{"formula": "H₃SI", "sg": "#160", "xc": "DD-r2SCANH with spin-orbit coupling", "excess of the least direct gap over the band gap by DD-r2SCANH [eV]": 0.15}
{"formula": "SrLaAgBr₆", "sg": "#174", "xc": "DD-r2SCANH with spin-orbit coupling", "excess of the least direct gap over the band gap by DD-r2SCANH [eV]": 0.00}
{"formula": "CaYAlO₄", "sg": "#107", "xc": "DD-r2SCANH with spin-orbit coupling", "excess of the least direct gap over the band gap by DD-r2SCANH [eV]": 0.60}
{"formula": "SrCa(TeO₃)₂", "sg": "#14", "xc": "DD-r2SCANH with spin-orbit coupling", "excess of the least direct gap over the band gap by DD-r2SCANH [eV]": 0.05}
{"formula": "KZnAsO₄", "sg": "#9", "xc": "DD-r2SCANH with spin-orbit coupling", "excess of the least direct gap over the band gap by DD-r2SCANH [eV]": 0.07}
{"formula": "RbKTa₂O₆", "sg": "#160", "xc": "DD-r2SCANH with spin-orbit coupling", "excess of the least direct gap over the band gap by DD-r2SCANH [eV]": 0.00}
{"formula": "Rb₃Ta₂AsS₁₁", "sg": "#9", "xc": "DD-r2SCANH with spin-orbit coupling", "excess of the least direct gap over the band gap by DD-r2SCANH [eV]": 0.08}
{"formula": "Sc2(CN2)3", "sg": "C2/m", "xc": "DD-r2SCANH", "excess of the least direct gap over the band gap by DD-r2SCANH [eV]": 0.35}
{"formula": "K₂NbO₃(OH)", "sg": "#1", "xc": "DD-r2SCANH with spin-orbit coupling", "excess of the least direct gap over the band gap by DD-r2SCANH [eV]": 0.49}
{"formula": "CsAgTe", "sg": "#129", "xc": "DD-r2SCANH with spin-orbit coupling", "excess of the least direct gap over the band gap by DD-r2SCANH [eV]": 0.08}
{"formula": "Li₂BeSbH", "sg": "#160", "xc": "DD-r2SCANH with spin-orbit coupling", "excess of the least direct gap over the band gap by DD-r2SCANH [eV]": 1.02}
{"formula": "Li₂ZnCl₄", "sg": "#121", "xc": "DD-r2SCANH with spin-orbit coupling", "excess of the least direct gap over the band gap by DD-r2SCANH [eV]": 0.00}
{"formula": "AgPbBr3", "sg": "R3c", "xc": "DD-r2SCANH with spin-orbit coupling", "excess of the least direct gap over the band gap by DD-r2SCANH [eV]": 0.07}
{"formula": "Cs₂NaAlH₆", "sg": "#225", "xc": "DD-r2SCANH with spin-orbit coupling", "excess of the least direct gap over the band gap by DD-r2SCANH [eV]": 0.46}
{"formula": "RbTl₂BS₃", "sg": "#11", "xc": "DD-r2SCANH with spin-orbit coupling", "excess of the least direct gap over the band gap by DD-r2SCANH [eV]": 0.00}
{"formula": "ScAlO₃", "sg": "#194", "xc": "DD-r2SCANH", "excess of the least direct gap over the band gap by DD-r2SCANH [eV]": 0.40}
{"formula": "ScTeBr", "sg": "#59", "xc": "DD-r2SCANH with spin-orbit coupling", "excess of the least direct gap over the band gap by DD-r2SCANH [eV]": 0.11}
{"formula": "LiZn₂BO₄", "sg": "#31", "xc": "DD-r2SCANH with spin-orbit coupling", "excess of the least direct gap over the band gap by DD-r2SCANH [eV]": 0.11}
{"formula": "AlSbO4", "sg": "I41md", "xc": "DD-r2SCANH with spin-orbit coupling", "excess of the least direct gap over the band gap by DD-r2SCANH [eV]": 0.00}
{"formula": "LiBeSb", "sg": "F-43m", "xc": "DD-r2SCANH with spin-orbit coupling", "excess of the least direct gap over the band gap by DD-r2SCANH [eV]": 1.00}
{"formula": "scheelite-type HfSiO₄", "sg": "#88", "xc": "DD-r2SCANH with spin-orbit coupling", "excess of the least direct gap over the band gap by DD-r2SCANH [eV]": 0.15}
{"formula": "Hg₃SnF₆", "sg": "#2", "xc": "DD-r2SCANH with spin-orbit coupling", "excess of the least direct gap over the band gap by DD-r2SCANH [eV]": 0.26}
{"formula": "LuThO₃I", "sg": "#129", "xc": "DD-r2SCANH with spin-orbit coupling", "excess of the least direct gap over the band gap by DD-r2SCANH [eV]": 0.18}
{"formula": "6H-PbI₂", "xc": "DD-r2SCANH with spin-orbit coupling", "excess of the least direct gap over the band gap by DD-r2SCANH [eV]": 0.00}
{"formula": "LiRhO2", "sg": "Fd-3m", "xc": "DD-r2SCANH with spin-orbit coupling", "excess of the least direct gap over the band gap by DD-r2SCANH [eV]": 0.00}
{"formula": "NaBiTi₂O₆", "sg": "#146", "xc": "DD-r2SCANH with spin-orbit coupling", "excess of the least direct gap over the band gap by DD-r2SCANH [eV]": 0.07}
{"formula": "KBi2CuS4", "sg": "C2/m", "xc": "DD-r2SCANH with spin-orbit coupling", "excess of the least direct gap over the band gap by DD-r2SCANH [eV]": 0.22}
{"formula": "CaSnO₃", "sg": "#161", "xc": "DD-r2SCANH with spin-orbit coupling", "excess of the least direct gap over the band gap by DD-r2SCANH [eV]": 0.16}
{"formula": "Ac₂NbO₄N", "sg": "#62", "xc": "DD-r2SCANH with spin-orbit coupling", "excess of the least direct gap over the band gap by DD-r2SCANH [eV]": 0.11}
{"formula": "LiMg₂InS₄", "sg": "#10", "xc": "DD-r2SCANH with spin-orbit coupling", "excess of the least direct gap over the band gap by DD-r2SCANH [eV]": 0.20}
{"formula": "NaPaXe2Br6", "sg": "Fm-3m", "xc": "DD-r2SCANH with spin-orbit coupling", "excess of the least direct gap over the band gap by DD-r2SCANH [eV]": 0.00}
{"formula": "Sr₂H₂IBr", "sg": "#129", "xc": "DD-r2SCANH with spin-orbit coupling", "excess of the least direct gap over the band gap by DD-r2SCANH [eV]": 0.00}